Calculated properties

According to PBEsol, Va_P^{×} in AgHgPS4 (Pc, No. 7) (28-atom cell, chemical potentials of the pure elements) has an energy of formation of 3.21 eV.